Calculated properties

SiMe2(NMe2)2 adsorbed on a free monolayer of WS2, coverage 0.72 per nm², intact | ωB97M-V//r²SCAN+rVV10 (remark: not checked against measurements) | E_ads (negative for stable adsorption): -0.67 eV
RuO4 on anatase TiO2(101) fluorinated to 5.2 nm⁻² terminal F plus 5.2 nm⁻² bridging F, coverage 0.86 × 10¹⁴ cm⁻², molecular state | ωB97M-V//r²SCAN+rVV10 (remark: not checked against measurements) | E_ads (negative for stable adsorption): -0.33 eV
O vacancy near the a-Al2O3/ZnO(11-20) interface, 5.5 Å from interface 1 on the ZnO side, site with 4 Zn neighbors | HSE06 (remark: one site in one model; a metastable level; this method missed its lab check) | +2/+1 trap level above the ZnO valence band edge: 1.89 eV | (+2/+1) charge transition level below the CBM of ZnO: 0.63 eV | (+2/+1) charge transition level above the VBM of amorphous Al2O3: 1.66 eV | depth of the (+2/+1) defect level below the conduction band edge of amorphous Al2O3: 3.78 eV | +1/0 trap level above the ZnO valence band edge: 1.37 eV | (+1/0) charge transition level below the CBM of ZnO: 1.15 eV
Ti(N(CH3)2)2Cl2 adsorbed on Al-terminated γ-TiAl(110) precovered with 7.3 CH3 per nm², supercell area of 1.37 nm² | RPBE//rev-vdW-DF2 (remark: the same calculation in rev-vdW-DF2 missed its lab check on clean surfaces; the surface itself rearranges; the layer rearranges into a lower form than its reference; an adsorbed state may be short-lived) | adsorption energy (negative values indicate binding): 0.48 eV